DFT results

* BS₄Sc₅ in I4/m, #87: r²SCAN elastic constant C16 13.4 GPa
* YCoNiSi2 in I-4m2: r²SCAN elastic constant C11 265 GPa, elastic constant C12 63.5 GPa, elastic constant C13 96.2 GPa, elastic constant C33 252 GPa, elastic constant C44 105 GPa, elastic constant C66 92.4 GPa
* YNbCo2Sb2 in Pmn21: r²SCAN elastic constant C11 231 GPa, elastic constant C12 94.7 GPa, elastic constant C13 60.3 GPa, elastic constant C22 202 GPa, elastic constant C23 56.6 GPa, elastic constant C33 261 GPa
* F₇PbSb in P1̄, #2: r2SCAN+rVV10 elastic constant C44 21.4 GPa, elastic constant C55 18.9 GPa, elastic constant C66 16.6 GPa, elastic constant C14 0.8 GPa, elastic constant C15 2.6 GPa, elastic constant C16 -3.9 GPa
* NaCa2IO6 in P21/c: r²SCAN elastic constant C44 62.2 GPa, elastic constant C55 49.3 GPa, elastic constant C66 49.0 GPa, elastic constant C15 -3.2 GPa, elastic constant C25 -10.9 GPa, elastic constant C35 11.1 GPa
* Al₂V in I4₁/amd, #141: r²SCAN elastic constant C11 231 GPa, elastic constant C12 93.8 GPa, elastic constant C13 85.4 GPa, elastic constant C33 226 GPa, elastic constant C44 98.5 GPa, elastic constant C66 122 GPa
* Zn₂(HPO₃)₂·5H₂O in P1̄, #2: r²SCAN elastic constant C44 14.1 GPa, elastic constant C55 13.4 GPa, elastic constant C66 5.6 GPa, elastic constant C14 2.6 GPa, elastic constant C15 -1.5 GPa, elastic constant C16 3.7 GPa
* Al₂Au₄Y₃ in Amm2, #38: r²SCAN elastic constant C11 109 GPa, elastic constant C12 97.9 GPa, elastic constant C13 102 GPa, elastic constant C22 148 GPa, elastic constant C23 65.8 GPa, elastic constant C33 138 GPa
* Ca₂CrF₈ in P1̄, #2: r2SCAN+U elastic constant C45 2.3 GPa, elastic constant C46 6.1 GPa, elastic constant C56 17.8 GPa
* Fe2Ni in Pnma: r²SCAN elastic constant C11 269 GPa, elastic constant C12 183 GPa, elastic constant C13 95.4 GPa, elastic constant C22 194 GPa, elastic constant C23 184 GPa, elastic constant C33 275 GPa
* Al₆OSi₈Sr₁₃ in C2/m, #12: r²SCAN elastic constant C46 -1.7 GPa
* Al₂CoCuRh₂Ti₂ in P4̄m2, #115: r²SCAN elastic constant C11 311 GPa, elastic constant C12 93.1 GPa, elastic constant C13 148 GPa, elastic constant C33 251 GPa, elastic constant C44 111 GPa, elastic constant C66 54.1 GPa
* GePRb₃Se₇ in P1̄, #2: r2SCAN+rVV10 elastic constant C24 -2.7 GPa, elastic constant C25 -0.2 GPa, elastic constant C26 -1.7 GPa, elastic constant C34 -2.7 GPa, elastic constant C35 -2.0 GPa, elastic constant C36 0.4 GPa
* C₁₀H₁₅ClN₄O₂S in P1̄, #2: r2SCAN+rVV10 elastic constant C45 -2.1 GPa, elastic constant C46 -0.5 GPa, elastic constant C56 -0.3 GPa
* CuGeIn₂O₆ in P1, #1: r²SCAN elastic constant C11 308 GPa, elastic constant C12 161 GPa, elastic constant C13 106 GPa, elastic constant C22 291 GPa, elastic constant C23 102 GPa, elastic constant C33 220 GPa
* C₂InNNb₄ in P6̄m2, #187: r²SCAN elastic constant C11 394 GPa, elastic constant C12 111 GPa, elastic constant C13 131 GPa, elastic constant C33 357 GPa, elastic constant C44 114 GPa